amorphous Si3N4 surface with 4.3 NH2 nm⁻² and 4.3 NH nm⁻², reaction Ru(tmm)(CO)3 → Ru(tmm)(CO)2* + CO (Ru(tmm)(CO)3 = tricarbonyl(trimethylenemethane)ruthenium) at a full inhibitor layer of CF3COOH (bound by CF3COOH + NH2* → C2O2F3* + NH3; 3.4 per nm²), less one molecule per cell,, 1.16 nm² periodic slab, gas held at 10 Pa
functional: transition-state theory on rev-vdW-DF2//r2SCAN+rVV10
remark: not checked against measurements; an unconfirmed saddle; its edge-sharing tetrahedra may be unusually reactive; one patch of a glass that a learned potential made; the slab has a lower form; with estimated vibrations
log10 of the net rate per site in s⁻¹ at 150 °C, for this reaction in the absence of competing ones: -16.5
log10 of the net rate per site in s⁻¹ at 250 °C, for this reaction in the absence of competing ones: -13.4
log10 of the net rate per site in s⁻¹ at 350 °C, for this reaction in the absence of competing ones: -11.3

hydroxylated (-111) surface of monoclinic ZrO2, with 4.5 bridging OH groups per nm², reaction [C6H5N]H* + Hf(NMe2)4 → [C6H5N]Hf(NMe2)3* + HNMe2 (Hf(NMe2)4 = tetrakis(dimethylamido)hafnium) at a full inhibitor layer of aniline (bound by aniline + OH* → C6H6N* + H2O; 2.3 per nm²), less one molecule per cell,, 1.33 nm² periodic slab, gas held at 10 Pa
functional: transition-state theory on HSE06-D3(BJ)//r2SCAN+rVV10
remark: not checked against measurements; from a constrained structure, not a true saddle; the top may be a constrained point on the way into the layer; with estimated vibrations
log10 of the net rate per site in s⁻¹ at 150 °C, for this reaction in the absence of competing ones: 3.8
log10 of the net rate per site in s⁻¹ at 250 °C, for this reaction in the absence of competing ones: 2.0
log10 of the net rate per site in s⁻¹ at 350 °C, for this reaction in the absence of competing ones: 0.4

amorphous SiO2 with 4.1 OH per nm², reaction O-H* + MoCl5 → O-MoCl4* + HCl at a full inhibitor layer of acetic acid (bound by AcOH + OH* → C2H3O2* + H2O; 3.4 per nm²), 1.45 nm² cell, gas at 10 Pa
functional: transition-state theory on r2SCAN+rVV10
remark: not checked against measurements; one patch of a glass that a learned potential made; the slab has a lower form; with estimated vibrations
log10 of the net rate per site in s⁻¹ at 250 °C, for this reaction in the absence of competing ones: -13.6
log10 of the net rate per site in s⁻¹ at 400 °C, for this reaction in the absence of competing ones: -10.7
log10 of the net rate per site in s⁻¹ at 550 °C, for this reaction in the absence of competing ones: -8.8

Cu (100), bare, reaction H2 → H* + H*, 1.01 nm² periodic slab, gas held at 10 Pa
functional: transition-state theory on rev-vdW-DF2//r2SCAN+rVV10
remark: r2SCAN+rVV10 missed its lab check on barriers; assumes that the H is carried off
log10 of the net rate per site in s⁻¹ at 150 °C, for this reaction in the absence of competing ones: -1.6
log10 of the net rate per site in s⁻¹ at 250 °C, for this reaction in the absence of competing ones: -0.8
log10 of the net rate per site in s⁻¹ at 350 °C, for this reaction in the absence of competing ones: -0.1
log10 of the net rate per site in s⁻¹ at 450 °C, for this reaction in the absence of competing ones: 0.3

Si(100)-(2×1) with two H per dimer, one on each dimer atom, reaction Si-H* + SiH4 → Si-SiH3* + H2, 1.18 nm² periodic slab, gas held at 10 Pa
functional: transition-state theory on HSE06-D3(BJ)//r2SCAN+rVV10
remark: r2SCAN+rVV10 missed its lab check on sticking probabilities; with estimated vibrations
log10 of the net rate per site in s⁻¹ at 150 °C, for this reaction in the absence of competing ones: -24.0
log10 of the net rate per site in s⁻¹ at 250 °C, for this reaction in the absence of competing ones: -19.0
log10 of the net rate per site in s⁻¹ at 350 °C, for this reaction in the absence of competing ones: -15.6
log10 of the net rate per site in s⁻¹ at 450 °C, for this reaction in the absence of competing ones: -13.1

TiN (100), bare, reaction [C2H3O2]* + MoCp2H2 → H* + [C2H3O2]MoH(C5H5)2* (MoCp2H2 = bis(cyclopentadienyl)dihydridomolybdenum) at a full inhibitor layer of acetic acid (bound by AcOH → C2H3O2* + ½ H2; 5.6 per nm²), 1.78 nm² periodic slab, gas held at 10 Pa
functional: transition-state theory on r2SCAN+rVV10
remark: not checked against measurements; a higher saddle may lie on the way; an unconfirmed saddle; the product can fall back, so it assumes a further step that takes 1 s; with estimated vibrations
log10 of the net rate per site in s⁻¹ at 150 °C, for this reaction in the absence of competing ones: -33.1
log10 of the net rate per site in s⁻¹ at 250 °C, for this reaction in the absence of competing ones: -28.8
log10 of the net rate per site in s⁻¹ at 350 °C, for this reaction in the absence of competing ones: -26.4

amorphous Al2O3 with 7.2 OH/nm², reaction O-H* + MoO2Cl2 → O-MoO2Cl* + HCl at a full inhibitor layer of pyridine (bound by pyridine → pyridine*; 0.9 per nm²), 1.11 nm² periodic slab, gas held at 10 Pa
functional: transition-state theory on optB88-vdW//r2SCAN+rVV10
remark: not checked against measurements; one patch of a glass that a learned potential made; the slab has a lower form; with estimated vibrations
log10 of the net rate per site in s⁻¹ at 250 °C, for this reaction in the absence of competing ones: 4.2
log10 of the net rate per site in s⁻¹ at 400 °C, for this reaction in the absence of competing ones: 4.2
log10 of the net rate per site in s⁻¹ at 550 °C, for this reaction in the absence of competing ones: 4.0

Ru (0001), bare, reaction HfCp(NMe2)3 → C11H22HfN3* + H* (by C-H scission; HfCp(NMe2)3 = (cyclopentadienyl)tris(dimethylamido)hafnium) at a full inhibitor layer of benzenethiol (bound by PhSH → C6H5* + S* + ½ H2; 1.9 per nm²), less one molecule per cell,, 1.57 nm² periodic slab, gas held at 10 Pa
functional: transition-state theory on r2SCAN+rVV10
remark: not checked against measurements; assumes that the H is carried off; with estimated vibrations
log10 of the net rate per site in s⁻¹ at 150 °C, for this reaction in the absence of competing ones: 4.1
log10 of the net rate per site in s⁻¹ at 250 °C, for this reaction in the absence of competing ones: 4.1
log10 of the net rate per site in s⁻¹ at 350 °C, for this reaction in the absence of competing ones: 4.0

W (110), bare, reaction aniline → NHPh* + H* (by N-H scission), 1.13 nm² periodic slab, gas held at 10 Pa
functional: transition-state theory on rev-vdW-DF2//r2SCAN+rVV10
remark: this method missed its lab check on sticking probabilities; assumes that the H is carried off
log10 of the net rate per site in s⁻¹ at 150 °C, for this reaction in the absence of competing ones: 4.3
log10 of the net rate per site in s⁻¹ at 250 °C, for this reaction in the absence of competing ones: 4.4
log10 of the net rate per site in s⁻¹ at 350 °C, for this reaction in the absence of competing ones: 4.3
log10 of the net rate per site in s⁻¹ at 450 °C, for this reaction in the absence of competing ones: 4.3

(110)-oriented Mo with a (2×1) superstructure of O in threefold hollows (one O per two surface Mo atoms), reaction SiMe3(NMe2) → SiMe3* + NMe2* (SiMe3(NMe2) = (dimethylamino)trimethylsilane), 1.12 nm² periodic slab, gas held at 10 Pa
functional: transition-state theory on rev-vdW-DF2//r2SCAN+rVV10
remark: this method missed its lab check on sticking probabilities; the product can fall back, so it assumes a further step that takes 1 s
log10 of the net rate per site in s⁻¹ at 150 °C, for this reaction in the absence of competing ones: -2.3
log10 of the net rate per site in s⁻¹ at 250 °C, for this reaction in the absence of competing ones: -2.6
log10 of the net rate per site in s⁻¹ at 350 °C, for this reaction in the absence of competing ones: -4.1
log10 of the net rate per site in s⁻¹ at 450 °C, for this reaction in the absence of competing ones: -5.6

amorphous HfO2 with 6.7 OH/nm², reaction O-H* + HfCl4 → O-HfCl3* + HCl at a full inhibitor layer of benzenethiol (bound by PhSH + OH* → C6H5S* + H2O; 4.2 per nm²), 1.19 nm² periodic slab, gas held at 10 Pa
functional: transition-state theory on ωB97M-V//r2SCAN+rVV10
remark: not checked against measurements; from a constrained structure, not a true saddle; one patch of a glass that a learned potential made; other bonds change too; with estimated vibrations
log10 of the net rate per site in s⁻¹ at 150 °C, for this reaction in the absence of competing ones: -15.1
log10 of the net rate per site in s⁻¹ at 250 °C, for this reaction in the absence of competing ones: -12.4
log10 of the net rate per site in s⁻¹ at 350 °C, for this reaction in the absence of competing ones: -10.6

a-MoO3 with 4.1 OH/nm² (Mo native oxide model), reaction OH* + aniline → NHPh* + H2O, 1.46 nm² periodic slab, gas held at 10 Pa
functional: transition-state theory on r2SCAN+rVV10
remark: this method missed its lab check on sticking probabilities; an electron probably moves on adsorption; an upper limit; one patch of a glass that a learned potential made; the adsorbed molecule is an ion; with estimated vibrations
log10 of the net rate per site in s⁻¹ at 150 °C, for this reaction in the absence of competing ones: -5.2
log10 of the net rate per site in s⁻¹ at 250 °C, for this reaction in the absence of competing ones: -4.0
log10 of the net rate per site in s⁻¹ at 350 °C, for this reaction in the absence of competing ones: -3.5
log10 of the net rate per site in s⁻¹ at 450 °C, for this reaction in the absence of competing ones: -3.0

amorphous InGaZnO4 with 6.9 OH/nm², reaction O-[C3H9Si]* + HfCl4 → O-HfCl3* + [C3H9Si]Cl at a full inhibitor layer of (dimethylamino)trimethylsilane (bound by SiMe3(NMe2) + H* → SiC3H9* + C2H7N; 3.4 per nm²), 1.16 nm² periodic slab, gas held at 10 Pa
functional: transition-state theory on r2SCAN+rVV10
remark: not checked against measurements; one patch of a glass that a learned potential made; the slab has a lower form; with estimated vibrations
log10 of the net rate per site in s⁻¹ at 150 °C, for this reaction in the absence of competing ones: -20.0
log10 of the net rate per site in s⁻¹ at 250 °C, for this reaction in the absence of competing ones: -16.6
log10 of the net rate per site in s⁻¹ at 350 °C, for this reaction in the absence of competing ones: -14.3

bare Pt(111), reaction Hf(NMe2)4 → C8H23HfN4* + H* (by C-H scission; Hf(NMe2)4 = tetrakis(dimethylamido)hafnium) at a full inhibitor layer of bis(dimethylamino)dimethylsilane (bound by SiMe2(NMe2)2 → SiC6H17N2* + ½ H2; 1.2 per nm²), 1.67 nm² cell, gas at 10 Pa
functional: transition-state theory on r2SCAN+rVV10
remark: not checked against measurements; an unconfirmed saddle; assumes that the H is carried off; other bonds change too; with estimated vibrations
log10 of the net rate per site in s⁻¹ at 150 °C, for this reaction in the absence of competing ones: 4.1
log10 of the net rate per site in s⁻¹ at 250 °C, for this reaction in the absence of competing ones: 3.7
log10 of the net rate per site in s⁻¹ at 350 °C, for this reaction in the absence of competing ones: 2.4

disordered RuO2 layer on Ru(0001), with 3.8 OH per nm² (a model of ruthenium's native oxide), reaction SiMe3(NMe2) → C5H14NSi* + H* (by C-H scission; SiMe3(NMe2) = (dimethylamino)trimethylsilane), 1.57 nm² cell, gas at 10 Pa
functional: transition-state theory on optB88-vdW//r2SCAN+rVV10
remark: r2SCAN+rVV10 missed its lab check on sticking probabilities; a by-product's leaving isn't counted; includes a change of the surface's moments; includes a rearrangement of the surface; its electronic state is in doubt; one patch of a glass that a learned potential made; with estimated vibrations
log10 of the net rate per site in s⁻¹ at 150 °C, for this reaction in the absence of competing ones: 0.9
log10 of the net rate per site in s⁻¹ at 250 °C, for this reaction in the absence of competing ones: 1.2
log10 of the net rate per site in s⁻¹ at 350 °C, for this reaction in the absence of competing ones: 0.9
log10 of the net rate per site in s⁻¹ at 450 °C, for this reaction in the absence of competing ones: 0.1

amorphous TiO2 with 4.1 OH per nm², reaction HfCl4 → HfCl4* (between the inhibitors) at a full inhibitor layer of 3-hexyne (bound by hexyne + H* → C6H11*; 2.7 per nm²), 1.46 nm² cell, gas at 10 Pa
functional: transition-state theory on HSE06-D3(BJ)//r2SCAN+rVV10
remark: not checked against measurements; a lower path may exist; from a constrained structure, not a true saddle; one patch of a glass that a learned potential made; the top may be a constrained point on the way into the layer; with estimated vibrations
log10 of the net rate per site in s⁻¹ at 150 °C, for this reaction in the absence of competing ones: -9.0
log10 of the net rate per site in s⁻¹ at 250 °C, for this reaction in the absence of competing ones: -4.7
log10 of the net rate per site in s⁻¹ at 350 °C, for this reaction in the absence of competing ones: -1.8

Co (0001), bare, reaction SiMe2(NMe2)2 → C6H17N2Si* + H* (by C-H scission; SiMe2(NMe2)2 = bis(dimethylamino)dimethylsilane), 0.84 nm² periodic slab, gas held at 10 Pa
functional: transition-state theory on r2SCAN+rVV10
remark: this method missed its lab check on sticking probabilities; assumes that the H is carried off; crowded by its periodic images
log10 of the net rate per site in s⁻¹ at 150 °C, for this reaction in the absence of competing ones: 4.3
log10 of the net rate per site in s⁻¹ at 250 °C, for this reaction in the absence of competing ones: 3.9
log10 of the net rate per site in s⁻¹ at 350 °C, for this reaction in the absence of competing ones: 2.8
log10 of the net rate per site in s⁻¹ at 450 °C, for this reaction in the absence of competing ones: 2.0

amorphous Ta2O5 at a coverage of 4.7 OH/nm² after conversion of one O-H* site to O-Ru(CO)3(tmm·H)* by Ru(tmm)(CO)3 with no gaseous byproduct, reaction Ru(CO)3(tmm·H)* + H2 → RuH(CO)3(tmm·H)* + H* (with that H on an atom that held the fragment, and then RuC7H8O3 leaves to the gas), 1.27 nm² periodic slab, gas held at 10 Pa
functional: transition-state theory on r2SCAN+rVV10
remark: not checked against measurements; an upper limit; one patch of a glass that a learned potential made; the slab has a lower form
log10 of the net rate per site in s⁻¹ at 150 °C, for this reaction in the absence of competing ones: -6.8
log10 of the net rate per site in s⁻¹ at 250 °C, for this reaction in the absence of competing ones: -4.8
log10 of the net rate per site in s⁻¹ at 350 °C, for this reaction in the absence of competing ones: -3.4
log10 of the net rate per site in s⁻¹ at 450 °C, for this reaction in the absence of competing ones: -2.4